First-principles data

[optB88-vdW] Y3Au4Ga2 [C2/m], (001) surface, 7.7 Å film: average DOS within approximately ±0.2 eV of the Fermi level = 0.754 states/eV per atom